First-principles data

- gas-phase reaction Ta(NEt)(OiPr)3 → Ta(NEt)(OiPr)2 + OiPr: a collision-limit estimate on PBE0-D3(BJ) (remark: not checked against measurements) log10 of an upper bound on the high-pressure rate constant in s⁻¹ (200 °C) -30.6, log10 of an upper bound on the high-pressure rate constant in s⁻¹ (300 °C) -21.5, log10 of an upper bound on the high-pressure rate constant in s⁻¹ (400 °C) -15.2
- gas-phase reaction CI → C + I: a collision-limit estimate on PBE0-D3(BJ) (remark: not checked against measurements) log10 of an upper bound on the high-pressure rate constant in s⁻¹ (200 °C) -15.8, log10 of an upper bound on the high-pressure rate constant in s⁻¹ (300 °C) -10.4, log10 of an upper bound on the high-pressure rate constant in s⁻¹ (400 °C) -6.6
- the gas-phase reaction Ti(nPr)Cl3 → TiCl3 + nPr: a collision-limit estimate on ωB97M(2)//PBE0-D3(BJ) (remark: not checked against measurements) log10 of an upper bound on the high-pressure rate constant in s⁻¹ (200 °C) -4.4, log10 of an upper bound on the high-pressure rate constant in s⁻¹ (300 °C) -0.3, log10 of an upper bound on the high-pressure rate constant in s⁻¹ (400 °C) 2.7
- gas-phase reaction PtCpMe3 → PtCpMe2 + Me: a collision-limit estimate on ωB97M-V//PBE0-D3(BJ) (remark: not checked against measurements) log10 of an upper bound on the high-pressure rate constant in s⁻¹ (200 °C) -5.1, log10 of an upper bound on the high-pressure rate constant in s⁻¹ (300 °C) -0.9, log10 of an upper bound on the high-pressure rate constant in s⁻¹ (400 °C) 2.0
- gas-phase reaction TaCl4I → TaCl4 + I: a collision-limit estimate on PBE0-D3(BJ) (remark: not checked against measurements) log10 of an upper bound on the high-pressure rate constant in s⁻¹ (200 °C) -6.0, log10 of an upper bound on the high-pressure rate constant in s⁻¹ (300 °C) -2.1, log10 of an upper bound on the high-pressure rate constant in s⁻¹ (400 °C) 0.7
- the gas-phase reaction WF6(NHMe2) → WF6 + HNMe2: a collision-limit estimate on CCSD(T)//PBE0-D3(BJ) (remark: not checked against measurements) log10 of an upper bound on the high-pressure rate constant in s⁻¹ (200 °C) 12.0
- gas-phase reaction SiH2Cl2 → SiHCl2 + H: a collision-limit estimate on r2SCAN-D4//PBE0-D3(BJ) (remark: not checked against measurements) log10 of an upper bound on the high-pressure rate constant in s⁻¹ (200 °C) -22.9, log10 of an upper bound on the high-pressure rate constant in s⁻¹ (300 °C) -15.9, log10 of an upper bound on the high-pressure rate constant in s⁻¹ (400 °C) -11.0
- the gas-phase reaction Ta(allyl)Cl4 → TaCl4 + allyl: a collision-limit estimate on r2SCAN-D4//PBE0-D3(BJ) (remark: not checked against measurements) log10 of an upper bound on the high-pressure rate constant in s⁻¹ (200 °C) 1.4, log10 of an upper bound on the high-pressure rate constant in s⁻¹ (300 °C) 4.4, log10 of an upper bound on the high-pressure rate constant in s⁻¹ (400 °C) 6.6
- gas-phase reaction Sc(NCO)3 → Sc(NCO)2 + NCO: a collision-limit estimate on r2SCAN-D4//PBE0-D3(BJ) (remark: not checked against measurements) log10 of an upper bound on the high-pressure rate constant in s⁻¹ (200 °C) -36.4, log10 of an upper bound on the high-pressure rate constant in s⁻¹ (300 °C) -26.7, log10 of an upper bound on the high-pressure rate constant in s⁻¹ (400 °C) -19.9
- gas-phase reaction Ti(OSiMe3)4 → Ti(OSiMe3)3 + OSiMe3: a collision-limit estimate on ωB97M-V//PBE0-D3(BJ) (remark: not checked against measurements) log10 of an upper bound on the high-pressure rate constant in s⁻¹ (200 °C) -29.9, log10 of an upper bound on the high-pressure rate constant in s⁻¹ (300 °C) -20.7, log10 of an upper bound on the high-pressure rate constant in s⁻¹ (400 °C) -14.3
- the gas-phase reaction Ti(NMe2)3(acac) → Ti(NMe2)2(acac) + NMe2, acac: acetylacetonato: a collision-limit estimate on r2SCAN-D4//PBE0-D3(BJ) (remark: not checked against measurements) log10 of an upper bound on the high-pressure rate constant in s⁻¹ (200 °C) -3.9, log10 of an upper bound on the high-pressure rate constant in s⁻¹ (300 °C) 0.3, log10 of an upper bound on the high-pressure rate constant in s⁻¹ (400 °C) 3.2
- gas-phase reaction SiCl(OiPr)3 → SiCl(OiPr)2 + OiPr: a collision-limit estimate on ωB97M-V//PBE0-D3(BJ) (remark: not checked against measurements) log10 of an upper bound on the high-pressure rate constant in s⁻¹ (200 °C) -37.0, log10 of an upper bound on the high-pressure rate constant in s⁻¹ (300 °C) -26.8, log10 of an upper bound on the high-pressure rate constant in s⁻¹ (400 °C) -19.7
- the gas-phase reaction Hf(OH)3 → Hf(OH)2 + OH: a collision-limit estimate on ωB97M(2)//PBE0-D3(BJ) (remark: not checked against measurements) log10 of an upper bound on the high-pressure rate constant in s⁻¹ (200 °C) -40.7, log10 of an upper bound on the high-pressure rate constant in s⁻¹ (300 °C) -30.7, log10 of an upper bound on the high-pressure rate constant in s⁻¹ (400 °C) -23.8
- the gas-phase reaction TaF2 → TaF + F: a collision-limit estimate on CCSD(T)//PBE0-D3(BJ) (remark: not checked against measurements; a ground state's spin is unsure; spin-orbit coupling is treated only roughly; the program warned about an electronic state) log10 of an upper bound on the high-pressure rate constant in s⁻¹ (200 °C) -56.6, log10 of an upper bound on the high-pressure rate constant in s⁻¹ (300 °C) -44.0, log10 of an upper bound on the high-pressure rate constant in s⁻¹ (400 °C) -35.1
- the gas-phase reaction HfCl4(PMe3) → HfCl4 + PMe3: a collision-limit estimate on r2SCAN-D4//PBE0-D3(BJ) (remark: not checked against measurements) log10 of an upper bound on the high-pressure rate constant in s⁻¹ (200 °C) 7.4, log10 of an upper bound on the high-pressure rate constant in s⁻¹ (300 °C) 9.3, log10 of an upper bound on the high-pressure rate constant in s⁻¹ (400 °C) 10.6
- gas-phase reaction ZnH(SiMe3) → ZnH + SiMe3: a collision-limit estimate on ωB97M-V//PBE0-D3(BJ) (remark: not checked against measurements) log10 of an upper bound on the high-pressure rate constant in s⁻¹ (200 °C) -13.6, log10 of an upper bound on the high-pressure rate constant in s⁻¹ (300 °C) -8.2, log10 of an upper bound on the high-pressure rate constant in s⁻¹ (400 °C) -4.4